With PBEsol+DMFT, we obtain for BaCoS2O8 (#12) a largest local d moment surviving at long times in the paramagnet of 2.874 μ_B and a max. instantaneous d moment of 2.897 μ_B.

Calculations on the TaNb4Mn5 (110) surface (#123) (8.6 Å slab) with PBEsol yield a workfunction of 4.59 eV.

Calculations on the Au_Ge defect in Y5Ge3 (#193) (1/12 substitution) with PET-OMat-S (machine-learned potential) yield a substitutional energy of 0.64 eV.

With MACE-MPA-0 (machine-learned potential), we obtain for BaMgInGa3 (#156) a transverse wave speed cT in a polycrystalline solid of 1.551 km s⁻¹ and a Debye temperature from elastic constants of 176.6 K.

Calculations on Ag5Cu4 (I4/mmm) with EAM (force field) yield an average volume per atom of 15.1 Å^3/atom.

With r2SCAN, we obtain for the (010) surface of HfRhAl (Pnma) (8.5 Å film) a workfunction of 4.48 eV.

Calculations on CaMg4Au2 (P42/mnm) with HSE06 yield an electronic DOS in a window of about ±0.4 eV centered on the Fermi energy of 0.340 states/eV per atom.

Calculations on LaY4Al5 (P4/mmm) with PBEsol yield an electronic DOS in a window of about ±0.2 eV centered on the Fermi energy of 0.362 states/eV per atom, a GH of 38.02 GPa, an isotropic Young's modulus in the Voigt–Reuss–Hill (VRH) scheme of 95.39 GPa, an elastic stiffness constant C11 of 86.42 GPa, an elastic stiffness constant C12 of 52.65 GPa and an elastic stiffness constant C13 of 54.84 GPa.

With HSE06, we obtain for LuCo2Ge2 (I4/mmm) (remark: doubtful: it includes the strain energy of another functional's geometry) a ΔHf of -0.42 eV atom⁻¹.

Calculations on the Si_Al⁰ defect in Sc3MnAl3Si2 (#157) (27-atom host supercell) with PBEsol+DMFT (remark: not the ground state) yield a largest local d moment surviving at long times in the paramagnet of 1.896 μ_B and a max. instantaneous d moment of 2.559 μ_B.

With r2SCAN+D3(BJ), we obtain for the O_i⁰ defect in Hf4SSeTe6 (#6) (24-atom host supercell) a maximum host-atom displacement of 1.919 Å.

Calculations on the HfCoSi3 (100) surface (#65) (3.8 Å slab) with vdW-DF-cx yield an electronic DOS in a window of about ±0.2 eV centered on the Fermi energy of 0.845 states/eV per atom.

Calculations on a slab cut parallel to the (001) plane of Tl2ZrBr6 (approximately 12 Å thick, indexed in the ordered unit cell, with Cl on the outermost Br sites) with TM yield a CBM depth below vacuum of 3.96 eV.

Calculations on the Sn_As defect (next to 2 Hf and 4 La) in La4HfAs5 (#79) (1/15 substitution) with PBEsol yield a lattice parameter a of 9.423 Å, a lattice constant c of 5.985 Å, an avg. dopant–NN distance (6 neighbors) of 3.049 Å and a relative change in mean atomic volume of 1.146 %.

With r2SCAN, we obtain for RhAuSn2 (#164) an average volume per atom of 20.6 Å^3/atom.

With PET-OMat-S (machine-learned potential), we obtain for Mo2CoNi2Si4 (#44) a K0 of 170 GPa.